The (V_Zn–Al_Zn) defect complex in zinc telluride (space group No. 216) (defect charge -1, Cs point symmetry) was studied in RPBE at r2SCAN's lattice, where its mean Al–Te distance over 4 neighbors of the defect Al atom in a 64-site cell with one k-point equals 2.646 Å.